First-principles data

Compound	Symmetry	Method	Remark	Result
CoAsTe	No. 198	r2SCAN shifted to the HSE06 gap	-	linear absorption coefficient (direct transitions, 589 nm) 45 per μm; maximum theoretical PV efficiency for a 0.5-micrometer-thick absorber (direct absorption only) 27.2 %
C<sub>14</sub>H<sub>6</sub>K<sub>2</sub>O<sub>18</sub>Tb<sub>2</sub>	No. 2	r2SCAN+rVV10 shifted to the HSE06 gap	-	n<sub>∞</sub> 1.70; high-frequency dielectric constant 2.89; n at 589 nm 1.73; Δn(λ → ∞) 0.193; optical anisotropy Δn (589 nm) 0.211; Abbe value 32
MnRh<sub>5</sub>Zn<sub>2</sub>	No. 139	r²SCAN	-	⟨q<sub>Bader</sub>⟩(Mn) 0.92 e; ⟨q<sub>Bader</sub>⟩(Rh) -0.35 e; ⟨q<sub>Bader</sub>⟩(Zn) 0.41 e
KErCl<sub>4</sub>	No. 15	r2SCAN+rVV10	4f levels left out	computed E<sub>g</sub> 5.55 eV